Simulation summary

r2SCAN meta-GGA gives C_Si–B_Si in beta-Si₃N₄ (charge +1, Cs symmetry, local vibrational mode: the 2nd highest of 4 found about its light atoms) (remark: further local modes may be missing) a KE(defect C)/KE(mode) of 0.62, a mode kinetic energy fraction on N at 1.40 Å from the defect C atom (higher value of 2 such neighbors) of 0.11, a KE(N)/KE(mode) for N at 1.40 Å from defect C (lower ratio of 2 such atoms) of 0.10, a fractional contribution to the kinetic energy of the mode from one nitrogen atom located 1.38 Å from the defect carbon of 0.04 and a tilt of the defect C atom's oscillation direction away from the c-axis of 1 deg.
r2SCAN meta-GGA predicts that Siᵢ in zincblende Si₀.₅Ge₀.₅ (#216) (an ordered alloy, charge 0, C1 symmetry, local vibrational mode: the 2nd highest of 4) has a KE(defect Si)/KE(mode) of 0.47, a fraction of the mode's kinetic energy on one Si atom 2.37 Å from the defect Si atom of 0.24, a fractional contribution to the mode's kinetic energy from one Si neighbor 2.35 Å from the defect Si (top contributor of 2 such neighbors) of 0.18, a fraction of the mode's kinetic energy on a Si atom 2.35 Å from the defect Si (smaller fraction of 2 such atoms) of 0.07 and an angle between ⟨110⟩ and the displacement of the defect Si atom of 18 deg.